First-principles data

SevenNet-l3i5 (machine-learned potential) run on CaAgCoAs2 (I-4m2), (100) face, 6.2 Å slab finished: surface energy σ = 0.52 J/m2
PET-MAD-S 1.6 (machine-learned potential) run on PtPdGeSi (P21/m), (010) face, 5.4 Å slab finished: surface energy σ = 1.34 J/m2
PET-OMat-S (machine-learned potential) run on HfTiSi4 (Amm2), (010) face, 7.2 Å slab finished: surface energy σ = 1.85 J/m2
rev-vdW-DF2 run on ThSb2 (P4/nmm), (100) face, 6.5 Å slab (remark: doubtful: it includes the strain energy of another functional's geometry) finished: surface energy σ = 1.23 J/m2
vdW-DF-cx run on Al3PAs2 (P3m1), (11-20) face, 5.9 Å slab (remark: doubtful: it includes the strain energy of another functional's geometry) finished: surface energy σ = 1.05 J/m2
PET-OMat-S (machine-learned potential) run on Ag2CeYSe4 (C2/m), (100) face, 18.5 Å slab finished: surface energy σ = 0.11 J/m2
MS2 run on CaPd2Ge2 (I4/mmm), (100) face, 8.5 Å slab (remark: doubtful: it includes the strain energy of another functional's geometry) finished: surface energy σ = 1.16 J/m2
PW91 run on CuPt-ordered Ga2PAs (R3m), (11-20) surface, 5.9 Å film (remark: doubtful: it includes the strain energy of another functional's geometry) finished: surface energy σ = 0.72 J/m2
DFT (PBEsol) run on SrCu2O3 (Pmmn), (100) face, 8.0 Å slab (remark: doubtful: it includes the strain energy of another functional's geometry) finished: surface energy σ = 0.92 J/m2
PET-OMat-S (machine-learned potential) run on B2 MgLi (Pm-3m), (110) surface, 4.8 Å film finished: surface energy σ = 0.58 J/m2
SevenNet-0 (machine-learned potential) run on TaVN2 (P-6m2), (11-20) face, 8.6 Å slab finished: surface energy σ = 1.68 J/m2
PBE+D3 run on Ga2AlAs3 (Imm2), (010) face, 6.1 Å slab (remark: doubtful: it includes the strain energy of another functional's geometry) finished: surface energy σ = 0.78 J/m2
SevenNet-0 (machine-learned potential) run on rock-salt HfC (Fm-3m), (001) face, 9.3 Å slab finished: surface energy σ = 1.72 J/m2 [measured: HfC (phase not stated): mean surface energy = 2.13 J/m² (1723 K, multiphase equilibrium)]
DFT (PBEsol) run on alpha-quartz GeO2 (P3221), (0001) surface, 9.5 Å film finished: surface energy σ = 0.63 J/m2
DFT-LDA run on AgAl5 (P2/m), (001) face, 13.9 Å slab finished: surface energy σ = 0.98 J/m2
DFT (PBEsol) run on Bi2O2Se (I4/mmm), (101) surface, 11.2 Å film (remark: doubtful: it includes the strain energy of another functional's geometry) finished: surface energy σ = 0.50 J/m2
DFT (PBE) run on Sb4Se3Te3 (C2/m), (010) surface, 8.3 Å film finished: surface energy σ = 0.18 J/m2
DFT (PBE) run on Ge4Si3C (P3m1), (11-20) face, 5.7 Å slab finished: surface energy σ = 0.71 J/m2
PW91 run on In3As2Sb (I-4m2), (100) face, 4.4 Å slab (remark: doubtful: it includes the strain energy of another functional's geometry) finished: surface energy σ = 0.35 J/m2
DFT (PBEsol) run on MgCu3 (R-3m), (11-20) face, 5.4 Å slab finished: surface energy σ = 1.15 J/m2
PET-OMat-S (machine-learned potential) run on HfIrSi2 (Pmn21), (100) face, 4.0 Å slab finished: surface energy σ = 1.46 J/m2
DFT (PBE) run on MnCoPb (P63/mmc), (11-20) face, 4.5 Å slab finished: surface energy σ = 0.50 J/m2
rVV10 run on wurtzite CdSe (P63mc), (10-10) surface, 14.8 Å film (remark: doubtful: it includes the strain energy of another functional's geometry) finished: surface energy σ = 0.40 J/m2
PET-OMAD-S+D3(BJ) (machine-learned potential) run on hexagonal ZnTe (P63mc), (11-20) face, 4.3 Å slab finished: surface energy σ = 0.50 J/m2 [measured: ZnTe (F-43m): surface energy = 0.56 J/m² ((110) face, fracture energy, fracture experiments)]
DFT (PBEsol) run on Ga2InAsSb2 (I-4m2), (100) face, 5.5 Å slab finished: surface energy σ = 0.22 J/m2
DFT-LDA run on HfTaN2 (P-6m2), (11-20) face, 7.5 Å slab finished: surface energy σ = 3.00 J/m2
r2SCAN meta-GGA run on tetragonal CsHF2, (100) face, 6.1 Å slab (remark: doubtful: it includes the strain energy of another functional's geometry) finished: surface energy σ = 0.20 J/m2
DFT (PBEsol) run on hydrophilite (CaCl2), (010) face, 16.2 Å slab (remark: doubtful: it includes the strain energy of another functional's geometry) finished: surface energy σ = 0.28 J/m2
DFT (PBEsol) run on wolframite-type ScTaO4 (P2/c), (001) face, 10.3 Å slab (remark: doubtful: it includes the strain energy of another functional's geometry) finished: surface energy σ = 1.42 J/m2
DFT (PBEsol) run on Ti2CN (Pmmn), (100) face, 4.5 Å slab finished: surface energy σ = 3.67 J/m2
SevenNet-l3i5 (machine-learned potential) run on PtNiSi2 (Pmc21), (010) surface, 11.5 Å film finished: surface energy σ = 1.82 J/m2
DFT (PBEsol) run on Li4NH (I41/a), (110) face, 3.4 Å slab finished: surface energy σ = 0.79 J/m2